DFT results

BaAlGaTe₄ (P4̄2m, #111)
functional: r2SCAN meta-GGA
ε(0): 10.2

CsRbAl2S4 (C2)
functional: r²SCAN+D4
ε(0): 7.2

Ba₂SrB₂O₆ (R3̄m, #166)
functional: DFT (PBEsol)
ε(0): 12.3

Cs₂Cd₂SSe₂ (C2/m, #12), on the lattice of Rb2Cd2SSe2
functional: DFT (PBEsol)
ε(0): 11.8

SrZn₂F₆ (C2/m, #12), +1.2% biaxial strain in the (001) plane
functional: DFT (PBEsol)
ε(0): 8.3

Ba₄N₂HI (R3̄m, #166)
functional: r2SCAN meta-GGA
ε(0): 56.1

Li₂H₄O₂BrI (Pmm2, #25), +0.5% uniaxial strain along [001]
functional: DFT (PBEsol)
remark: doubtful: two programs disagree under PBEsol
ε(0): 11.4

CaSF₆ (C2, #5)
functional: DFT (PBEsol)
ε(0): 8.2

BaAg₂TiF₈ (P2/m, #10), at 8 GPa
functional: DFT (PBEsol)
ε(0): 9.4

Hg₃Ga₃Te₂SeI₃ (P31m, #157)
functional: PBEsol+D4
remark: doubtful
ε(0): 14.6

LaAl₂LuO₆ (P3m1, #156)
functional: r²SCAN+D3(BJ)
ε(0): 14.1

La4Se3SCl4 (Pm), -1.2% biaxial strain in the (001) plane
functional: r2SCAN meta-GGA
ε(0): 18.2

gallium orthovanadate (I4̄, #82)
functional: DFT (PBEsol)
ε(0): 5.6

Mg5Se2Te3 (I-4m2), +1.6% uniaxial strain along [001]
functional: r2SCAN meta-GGA
ε(0): 7.2

calcium wolframate (I4₁/a, #88), -0.75% biaxial strain in the (001) plane
functional: r2SCAN meta-GGA
ε(0): 10.3
measured: unstrained CaWO4 (I41/a): static permittivity 10 (ceramic, microwave frequency, sintered 1150 C)

TlScCdF₆ (P312, #149)
functional: DFT (PBEsol)
ε(0): 9.1

cadmium indium selenide (I4̄2m, #121)
functional: r2SCAN meta-GGA
remark: doubtful
ε(0): 10.2

rubidium bisulfide (P2₁/m, #11), -1.5% biaxial strain in the (010) plane
functional: r2SCAN meta-GGA
ε(0): 5.7

SrZnO2 (Pnma)
functional: r²SCAN+D3(BJ)-ATM
ε(0): 12.9

lithium niobite (P6₃/mmc, #194)
functional: DFT-LDA
ε(0): 14.5

PbGe2Te3 (Cm), +2% biaxial strain in the (001) plane, other dimensions held
functional: r2SCAN meta-GGA
remark: doubtful
ε(0): 40.9

Ba4SeTe3 (Cmmm), -0.8% biaxial strain in the (001) plane
functional: DFT (PBEsol)
ε(0): 13.4

GaGeO₃ (P3̄1m, #162)
functional: DFT (PBEsol)
ε(0): 10.1

calcium silicon nitride (I4̄2d, #122), at 15 GPa
functional: DFT (PBEsol)
ε(0): 12.1